Calculated properties

* C₁₅H₁₄F₂O₃S [P-1, triclinic]: r2SCAN+rVV10 VB1–VB2 splitting 0.07 eV
* Cs₄V₂Se₇ [C2/m, monoclinic]: r2SCAN+rVV10 VB1–VB2 splitting 0.28 eV
* KTlAgCl₃ [P2₁/m, monoclinic]: r2SCAN+rVV10 VB1–VB2 splitting 0.14 eV
* C₁₄H₁₀ClNO₂ [P-1, triclinic]: r2SCAN+rVV10 VB1–VB2 splitting 0.12 eV
* BaYAgTe3 [C2/m]: r2SCAN+rVV10 VB1–VB2 splitting 0.16 eV
* GaAlS₃ [Cc, monoclinic]: r²SCAN VB1–VB2 splitting 0.69 eV
* Ca₂Ga₂Se₂S₃ [P-3m1, trigonal]: r2SCAN+rVV10 VB1–VB2 splitting 0.00 eV
* Na₄Ca₂SiP₄ [Cc, monoclinic]: r²SCAN VB1–VB2 splitting 0.00 eV